Simulation summary

| Compound | Space group | Theory | Remark | Result |
|---|---|---|---|---|
| rhombohedral perovskite LaCuO3(10-17) slab | - | r²SCAN+U | may be polar | surface energy σ 1.38 J m⁻² |
| ZrRh4In3 | I4/mmm | r2SCAN | - | mean atomic volume 16.7 Å³/atom |
| CuMgOF2 | Pnnm | r2SCAN | - | mean atomic volume 11.4 Å³/atom |
| Cs3RbGeSi3 | P-43n | HSE06 | - | theoretical band gap 1.99 eV |
| Cs2MnTe2 | Ibam | r²SCAN+rVV10 | - | formation enthalpy -1.12 eV/atom |
| Nb2Ni3P4 | C2/m | r²SCAN+rVV10 | - | mass per unit volume 6.47 g/cc; decomposition energy (negative if stable) 40 meV per atom; cohesive energy per atom 5.48 eV/atom; density of states at the Fermi level 0.37 per eV per atom |
| Mg2AlBO4F2 | Pnma | HSE06 | - | theoretical band gap 7.94 eV |
| Pd2MnGa | I4/mmm | LDA | - | spin-spiral rotation angle per unit length (generalized Bloch theorem) 130 ° per nm |